First-principles data

| Crystal | System | Theory | Remark | Mixing energy relative to isostructural PtSSe and PtSTe sheets [meV atom⁻¹] |
|---|---|---|---|---|
| Pt2S2TeSe | sheet | optB88-vdW | doubtful: the cell and its end members may not have kept one structure | -1.978 |